First-principles data

| Crystal | Symmetry | System | Theory | Remark | Result | expt. |
|---|---|---|---|---|---|---|
| Y2Pt4ZnGa3 | P-4m2 | -1.2% uniaxial strain along [110] | r2SCAN meta-GGA | - | cell length a 4.049 angstrom; lattice constant c 11.06 angstrom; density ρ 11.29 g/cc; average distance from each atom to its closest neighbor 2.611 angstrom; minimum first-shell coordination distance d_min of Y 3.057 angstrom; first-shell Y bond distance (max.) 3.462 angstrom | - |
| In₂Sc₂P₃F₃ | C2, no. 5 | [010] axis strained uniaxially by +1.5% | HSE06 hybrid DFT | - | cell length a 11.60 angstrom; unit-cell edge length b 6.009 angstrom; lattice constant c 6.821 angstrom; density ρ 3.791 g/cc; average distance from each atom to its closest neighbor 2.263 angstrom; minimum first-shell coordination distance d_min of P 2.445 angstrom | - |
| ErAgTe2 | P-421m | at 1 GPa | DFT (PBEsol) | - | cell length a 6.849 angstrom; density ρ 8.020 g/cc; average distance from each atom to its closest neighbor 2.866 angstrom; minimum first-shell coordination distance d_min of Ag 2.840 angstrom; first-shell Ag bond distance (max.) 2.840 angstrom; volume change -2.907 % | ErAgTe2 (tetragonal, AgGdTe2 type, P-421m) at ambient pressure: density = 7.6 g/cm³ (single crystal, X-ray) |
| Zr4N3 | R3m | -0.8% biaxial strain in the (0001) plane | r2SCAN meta-GGA | - | cell length a 3.211 angstrom; lattice constant c 32.25 angstrom; density ρ 7.040 g/cc; average distance from each atom to its closest neighbor 2.267 angstrom; minimum first-shell coordination distance d_min of Zr 2.240 angstrom; first-shell Zr bond distance (max.) 2.340 angstrom | - |
| SrLa2SnO6 | R3 | R3 order with 62% unlike pairs | HSE06 hybrid DFT | doubtful: a label or description may not fit the structure that was computed | cell length a 5.959 angstrom; lattice constant c 15.38 angstrom; density ρ 6.111 g/cc; average distance from each atom to its closest neighbor 2.188 angstrom | - |
| MnFeCo3PtNi2 | P2/m | +1.2% biaxial strain in the (001) plane | DFT (PBEsol) | - | cell length a 5.125 angstrom; unit-cell edge length b 3.570 angstrom; lattice constant c 5.046 angstrom; density ρ 10.79 g/cc; average distance from each atom to its closest neighbor 2.467 angstrom; minimum first-shell coordination distance d_min of Fe 2.519 angstrom | - |
| TaGeSb | P4/nmm, no. 129 | - | r2SCAN meta-GGA | - | cell length a 3.743 angstrom; lattice constant c 8.170 angstrom; density ρ 10.89 g/cc; average distance from each atom to its closest neighbor 2.759 angstrom | - |
| ZrHfMg₂N₄ | P2/m, no. 10 | - | HSE06 hybrid DFT | - | cell length a 5.435 angstrom; unit-cell edge length b 3.193 angstrom; lattice constant c 5.530 angstrom; density ρ 6.886 g/cc; average distance from each atom to its closest neighbor 2.221 angstrom; cell angle beta (conventional cell) 109.8 degrees | - |